{"compound": "Mg2ScSn3", "space_group": "Cmmm", "system": "(100) surface, 6.7 Å film", "method": "r2SCAN meta-GGA", "surface energy per unit area [J/m^2]": 0.69}
{"compound": "ScAg2InO4", "space_group": "P-3m1", "system": "(10-10) surface, 5.6 Å film", "method": "HSE12s", "ionization energy [eV]": 6.20}
{"compound": "ordered Ta0.125Nb0.875", "space_group": "I4/mmm", "method": "MACE-MPA-0 (machine-learned potential)", "C11 [GPa]": 171.6, "C12 [GPa]": 192.3, "C13 [GPa]": 128.1, "C33 [GPa]": 232.7, "C44 [GPa]": -10.28}
{"compound": "(11-20) InAg3Au surface", "space_group": "R3m", "system": "film thickness 7.4 Å", "method": "r2SCAN meta-GGA", "mean nearest-neighbour (NN) spacing [Å]": 2.821, "z_max − z_min of the slab's atomic positions [Å]": 6.723, "min. internuclear distance [Å]": 2.744}
{"compound": "A15 V3Sn", "space_group": "Pm-3n", "system": "Rh substituting for Sn, 25% Rh", "method": "HISS", "density of states N(E) averaged over approximately EF ± 0.4 eV [states/eV per atom]": 0.704}
{"compound": "(100) Al5Ni4Co surface", "space_group": "C2/m", "system": "film thickness 11.7 Å", "method": "DFT (PBEsol)", "vacuum work function [eV]": 4.40}
{"compound": "AgYSe2", "space_group": "P-421m", "method": "MS2", "remark": "doubtful: it includes the strain energy of another functional's geometry", "formation enthalpy [eV atom⁻¹]": -1.29}
{"compound": "BaGe2", "space_group": "P4332", "method": "HSE06 hybrid DFT", "formation enthalpy [eV atom⁻¹]": -0.53}